Calculated properties

When the (1 1 0) surface of Ca3Zn2Si4 (C2/m) (film 7.7 angstroms in thickness) is calculated with HSE06, the near-Fermi-level density of states (DOS, window half-width ≈ 0.2 eV) is 0.221 states/eV per atom. When the (10-10) surface of Mg3PtGa3Ge2 (P-62m) (film 5.8 angstroms in thickness) is calculated with HSE06, the near-Fermi-level density of states (DOS, window half-width ≈ 0.2 eV) is 0.269 states/eV per atom. When the (1 0 0) surface of AuAsTe (C2/m) (film 11.9 angstroms in thickness) is calculated with optB86b-vdW (remark: doubtful), the near-Fermi-level density of states (DOS, window half-width ≈ 0.2 eV) is 0.416 states/eV per atom. We ran LDA on the (1 1 0) surface of Sc5Al3 (P4/mmm) (film 8.8 angstroms in thickness) and found that its near-Fermi-level density of states (DOS, window half-width ≈ 0.2 eV) is 1.307 states/eV per atom. When the (11-20) surface of BaAgBi (P-6m2) (film 12.2 angstroms in thickness) is calculated with vdW-DF2, the near-Fermi-level density of states (DOS, window half-width ≈ 0.2 eV) is 0.177 states/eV per atom. When MnPtAl (P63/mmc) is calculated with BEEF-vdW, the near-Fermi-level density of states (DOS, window half-width ≈ 0.2 eV) is 0.577 states/eV per atom, the spin polarisation of the electronic states near the Fermi level is -36.28 % and the largest local spin magnetic moment μ_spin is 3.275 μ_B. When the (010) surface of Y2NiP (Amm2) (11.6 Å film) is calculated with WC, the near-Fermi-level density of states (DOS, window half-width ≈ 0.2 eV) is 0.923 states/eV per atom. We ran vdW-DF2 on La4Ir2Rh (C2/m) and found that its near-Fermi-level density of states (DOS, window half-width ≈ 0.2 eV) is 0.621 states/eV per atom. We ran HSE06 on the (1 0 0) surface of FeNbGe2 (P4/nmm) (film 5.4 angstroms in thickness) and found that its near-Fermi-level density of states (DOS, window half-width ≈ 0.2 eV) is 0.398 states/eV per atom, its spin polarisation of the electronic states near the Fermi level is -23.95 % and its largest local spin magnetic moment μ_spin is 3.159 μ_B. When the (1 0 0) surface of Co3Ag2Cu2 (I4mm) (film 5.3 angstroms in thickness) is calculated with GGA-PBEsol, the near-Fermi-level density of states (DOS, window half-width ≈ 0.2 eV) is 0.907 states/eV per atom, the spin polarisation of the electronic states near the Fermi level is -63.49 % and the largest local spin magnetic moment μ_spin is 1.898 μ_B. When Cr2GaN (R3m) is calculated with HSE06, the near-Fermi-level density of states (DOS, window half-width ≈ 0.2 eV) is 0.291 states/eV per atom and the spin polarisation of the electronic states near the Fermi level is 15.64 %. When Sc2BiS (R-3m) is calculated with r²SCAN+SOC, the near-Fermi-level density of states (DOS, window half-width ≈ 0.2 eV) is 0.527 states/eV per atom and the mean carrier speed at the Fermi energy is 4.261 10⁵ m/s.